{"compound": "BP (space group F-43m) doped with Te to 2.7×10²¹ cm⁻³ (6.25% substitution of P)", "system": "periodic array of neutral dopants, at the undoped r2SCAN lattice, no spin-orbit coupling", "method": "LAK on r2SCAN geometries", "remark": "not checked against measurements", "doping-induced valence band edge shift (aligned at the host cores) [eV]": -0.079, "unfolded weight at the valence band edge Ev [%]": 98, "percentage contribution of tellurium to the valence band maximum (VBM) [%]": 5.0, "conduction-band shift ΔEc relative to the undoped crystal, aligned at the host cores [eV]": -0.189, "fraction of spectral weight preserved at the conduction band edge [%]": 99, "tellurium character of the conduction band edge [%]": 8.8}
{"compound": "Zr_Zn-doped Zn2SnO4 (P4122) at 3.12% Zn-site occupancy, 7.7×10²⁰ cm⁻³", "system": "periodic array of neutral dopants, site beside 6 O, at the undoped r2SCAN lattice, site symmetry 2, no spin-orbit coupling", "method": "TASK on r2SCAN geometries", "remark": "not checked against measurements; another form is close in energy, and other methods may prefer it", "doping-induced valence band edge shift (aligned at the host cores) [eV]": -0.019, "unfolded weight at the valence band edge Ev [%]": 86, "percentage contribution of zirconium to the valence band maximum (VBM) [%]": 0.0, "conduction-band shift ΔEc relative to the undoped crystal, aligned at the host cores [eV]": -0.089, "fraction of spectral weight preserved at the conduction band edge [%]": 98, "zirconium character of the conduction band edge [%]": 0.6}
{"compound": "heavily doped GaP (F-43m) with 3.12% substitution of P by Ge ([Ge] = 7.7×10²⁰ cm⁻³)", "system": "periodic array of neutral dopants, at the undoped r2SCAN lattice, no spin-orbit coupling", "method": "LAK on r2SCAN geometries", "remark": "not checked against measurements", "doping-induced valence band edge shift (aligned at the host cores) [eV]": 0.221, "unfolded weight at the valence band edge Ev [%]": 82, "percentage contribution of germanium to the valence band maximum (VBM) [%]": 11, "conduction-band shift ΔEc relative to the undoped crystal, aligned at the host cores [eV]": 0.048, "fraction of spectral weight preserved at the conduction band edge [%]": 99, "germanium character of the conduction band edge [%]": 0.6}
{"compound": "Re-doped HfS2 (P3̅m1), 11.1% Re_Hf, 1.7×10²¹ cm⁻³", "system": "bulk layered crystal, periodic array of neutral dopants, at the undoped r2SCAN+rVV10 lattice, no spin-orbit coupling", "method": "LAK on r2SCAN+rVV10 geometries", "remark": "not checked against measurements", "doping-induced valence band edge shift (aligned at the host cores) [eV]": 0.001, "unfolded weight at the valence band edge Ev [%]": 98, "percentage contribution of rhenium to the valence band maximum (VBM) [%]": 0.4, "VBM exchange splitting ΔEex (minority − majority) [eV]": 0.025, "conduction-band shift ΔEc relative to the undoped crystal, aligned at the host cores [eV]": 0.022, "fraction of spectral weight preserved at the conduction band edge [%]": 76}
{"compound": "selenium-doped Si3Ge (P-4m2) containing 7.5×10²⁰ cm⁻³ of substitutional Se_Ge (6.25% of that sublattice)", "system": "ordered alloy, periodic array of neutral dopants, at the undoped r2SCAN lattice, no spin-orbit coupling", "method": "DFT-r2SCAN", "remark": "not checked against measurements; its carriers are neither clearly free nor bound", "doping-induced valence band edge shift (aligned at the host cores) [eV]": -0.100, "unfolded weight at the valence band edge Ev [%]": 96, "percentage contribution of selenium to the valence band maximum (VBM) [%]": 2.0}
{"compound": "GaSb (space group F-43m) doped with Te to 1.1×10²¹ cm⁻³ (6.25% substitution of Sb)", "system": "periodic array of neutral dopants, at the undoped r2SCAN+rVV10 lattice, no spin-orbit coupling", "method": "DFT-r2SCAN", "remark": "not checked against measurements", "doping-induced valence band edge shift (aligned at the host cores) [eV]": -0.126, "unfolded weight at the valence band edge Ev [%]": 98, "percentage contribution of tellurium to the valence band maximum (VBM) [%]": 3.5, "conduction-band shift ΔEc relative to the undoped crystal, aligned at the host cores [eV]": -0.147, "fraction of spectral weight preserved at the conduction band edge [%]": 97, "tellurium character of the conduction band edge [%]": 3.1}
{"compound": "ZnTe (space group F-43m) doped with Li to 1.1×10²¹ cm⁻³ (6.25% substitution of Zn)", "system": "periodic array of neutral dopants, at the undoped r2SCAN+rVV10 lattice, no spin-orbit coupling", "method": "HSE06 on r2SCAN geometries", "remark": "not checked against measurements", "doping-induced valence band edge shift (aligned at the host cores) [eV]": 0.085, "unfolded weight at the valence band edge Ev [%]": 98, "percentage contribution of lithium to the valence band maximum (VBM) [%]": 0.5, "conduction-band shift ΔEc relative to the undoped crystal, aligned at the host cores [eV]": 0.150, "fraction of spectral weight preserved at the conduction band edge [%]": 93, "lithium character of the conduction band edge [%]": 0.3}
{"compound": "α-Ga2O3 (R-3c) with W/(W+Ga) = 6.25% (2.6×10²¹ cm⁻³)", "system": "periodic array of neutral dopants, at the undoped r2SCAN lattice, no spin-orbit coupling", "method": "HSE06 on r2SCAN geometries", "remark": "not checked against measurements", "doping-induced valence band edge shift (aligned at the host cores) [eV]": -0.090, "unfolded weight at the valence band edge Ev [%]": 94, "percentage contribution of tungsten to the valence band maximum (VBM) [%]": 0.2, "VBM exchange splitting ΔEex (minority − majority) [eV]": 0.031, "conduction-band shift ΔEc relative to the undoped crystal, aligned at the host cores [eV]": 0.171, "fraction of spectral weight preserved at the conduction band edge [%]": 95}
{"compound": "sulfur-doped GaAlAs2 (P-4m2) containing 6.8×10²⁰ cm⁻³ of substitutional S_As (3.12% of that sublattice)", "system": "ordered alloy, periodic array of neutral dopants, at the undoped r2SCAN lattice, no spin-orbit coupling", "method": "TASK on r2SCAN geometries", "remark": "not checked against measurements", "doping-induced valence band edge shift (aligned at the host cores) [eV]": -0.076, "unfolded weight at the valence band edge Ev [%]": 97, "percentage contribution of sulfur to the valence band maximum (VBM) [%]": 1.1, "conduction-band shift ΔEc relative to the undoped crystal, aligned at the host cores [eV]": -0.098, "fraction of spectral weight preserved at the conduction band edge [%]": 95, "sulfur character of the conduction band edge [%]": 2.5}
{"compound": "cubic In2O3 (space group Ia-3) in which Pb replaces 1.56% of the In atoms (4.8×10²⁰ cm⁻³)", "system": "periodic array of neutral dopants, site beside 6 O, at the undoped r2SCAN lattice, site symmetry 2, no spin-orbit coupling", "method": "TASK on r2SCAN geometries", "remark": "not checked against measurements; another form is close in energy, and other methods may prefer it; its carriers are neither clearly free nor bound", "doping-induced valence band edge shift (aligned at the host cores) [eV]": -0.013, "unfolded weight at the valence band edge Ev [%]": 100, "percentage contribution of lead to the valence band maximum (VBM) [%]": 0.0}
{"compound": "α-Ga2O3 (R-3c) with Hf/(Hf+Ga) = 6.25% (2.6×10²¹ cm⁻³)", "system": "periodic array of neutral dopants, at the undoped r2SCAN lattice, no spin-orbit coupling", "method": "LAK on r2SCAN geometries", "remark": "not checked against measurements", "doping-induced valence band edge shift (aligned at the host cores) [eV]": -0.133, "unfolded weight at the valence band edge Ev [%]": 93, "percentage contribution of hafnium to the valence band maximum (VBM) [%]": 0.3, "conduction-band shift ΔEc relative to the undoped crystal, aligned at the host cores [eV]": 0.102, "fraction of spectral weight preserved at the conduction band edge [%]": 96, "hafnium character of the conduction band edge [%]": 1.3}
{"compound": "Si-substituted AlN (P63mc, Al-site dopant fraction 6.25%, dopant concentration 3.0×10²¹ cm⁻³)", "system": "periodic array of neutral dopants, at the undoped r2SCAN lattice, site symmetry 3m, no spin-orbit coupling", "method": "HSE06 on r2SCAN geometries", "remark": "not checked against measurements; another form is close in energy, and other methods may prefer it; its carriers are neither clearly free nor bound", "doping-induced valence band edge shift (aligned at the host cores) [eV]": -0.066, "unfolded weight at the valence band edge Ev [%]": 95, "percentage contribution of silicon to the valence band maximum (VBM) [%]": 0.8}
{"compound": "wz-CdSe (P6_3mc) with 1.39% Cl substitution on the Se sublattice, 2.4×10²⁰ cm⁻³", "system": "periodic array of neutral dopants, at the undoped r2SCAN+rVV10 lattice, no spin-orbit coupling", "method": "DFT-r2SCAN", "remark": "not checked against measurements", "doping-induced valence band edge shift (aligned at the host cores) [eV]": -0.025, "unfolded weight at the valence band edge Ev [%]": 98, "percentage contribution of chlorine to the valence band maximum (VBM) [%]": 0.1, "conduction-band shift ΔEc relative to the undoped crystal, aligned at the host cores [eV]": -0.037, "fraction of spectral weight preserved at the conduction band edge [%]": 99, "chlorine character of the conduction band edge [%]": 0.4}